Computed values

Q: What does r²SCAN give for ScNbO$_3$ (Imm2)?
A: The net magnetization is 0.00 Bohr magnetons per atom.

Task: estimate the HSE06+D3 result for Na$_4$NbS$_2$F$_3$ (R3m).
Answer: net magnetization 0.00 Bohr magnetons per atom

Task: estimate the r²SCAN+rVV10 result for Cs$_6$OCl$_4$ (R$\bar{3}$c).
Answer: net magnetization 0.00 Bohr magnetons per atom

Q: What does r²SCAN give for NpTa$_2$O$_6$ (P4/mmm) (remark: the magnetic order is undecided)?
A: The net magnetization is 0.42 Bohr magnetons per atom.

Q: What does r²SCAN+rVV10 give for Mn$_2$Cl$_5$ (C2/m)?
A: The net magnetization is 0.00 Bohr magnetons per atom.

Q: What does r²SCAN give for Ti$_2$NbAl (Fm$\bar{3}$m)?
A: The net magnetization is 0.00 Bohr magnetons per atom.

Task: estimate the r²SCAN result for BaMgPH (P4/nmm).
Answer: net magnetization 0.00 Bohr magnetons per atom

Task: estimate the r²SCAN+D4 result for AlBr$_2$Cl (P2$_1$/c).
Answer: net magnetization 0.00 Bohr magnetons per atom

Q: What does r²SCAN+rVV10 give for TlCaI3 (Pm-3m)?
A: The net magnetization is 0.00 Bohr magnetons per atom.

Q: What does r²SCAN+U give for Fe$_2$IrO$_6$ (P4$_2$/mnm)?
A: The net magnetization is 0.00 Bohr magnetons per atom.

Task: estimate the r²SCAN result for La$_6$Co$_{13}$In (I4/mcm).
Answer: net magnetization 1.03 Bohr magnetons per atom

Q: What does GGA-PBE give for TbCoH$_3$ (Pm$\bar{3}$m) (remark: 4f moments left out)?
A: The net magnetization is 0.00 Bohr magnetons per atom.

Task: estimate the r²SCAN result for La$_9$Ni$_2$Sb$_3$As$_6$ (P$\bar{3}$m1).
Answer: net magnetization 0.00 Bohr magnetons per atom

Q: What does PBE0 give for LiLuO$_2$ (R$\bar{3}$m)?
A: The net magnetization is 0.00 Bohr magnetons per atom.

Q: What does r²SCAN+U give for CoMnTeO$_6$ (P$\bar{4}$2$_1$m) (remark: the magnetic order is undecided)?
A: The net magnetization is 0.33 Bohr magnetons per atom.

Q: What does r²SCAN give for Co$_2$PdInSe$_4$ (P$\bar{4}$2m)?
A: The net magnetization is 0.00 Bohr magnetons per atom.

Task: estimate the r²SCAN+rVV10 result for Tl$_2$HgSe$_4$ (Pmn2$_1$).
Answer: net magnetization 0.00 Bohr magnetons per atom

Q: What does r²SCAN+U+rVV10 give for TlMnO$_2$ (C2/m)?
A: The net magnetization is 0.00 Bohr magnetons per atom.

Q: What does r²SCAN give for Hf$_2$TcIr (Fm$\bar{3}$m)?
A: The net magnetization is 0.00 Bohr magnetons per atom.

Task: estimate the r²SCAN result for KRa$_2$NpO$_6$ (I4/m).
Answer: net magnetization 0.00 Bohr magnetons per atom

Task: estimate the r²SCAN+rVV10 result for K2LaBiSe4 (P2/m).
Answer: net magnetization 0.00 Bohr magnetons per atom

Task: estimate the r²SCAN+rVV10 result for Sb$_2$Te$_2$S (P$\bar{3}$m1).
Answer: net magnetization 0.00 Bohr magnetons per atom

Q: What does r²SCAN+rVV10 give for CsLuHf$_2$O$_6$ (P$\bar{1}$)?
A: The net magnetization is 0.00 Bohr magnetons per atom.

Q: What does r²SCAN give for ScRu$_6$P$_4$ (P$\bar{6}$m2)?
A: The net magnetization is 0.00 Bohr magnetons per atom.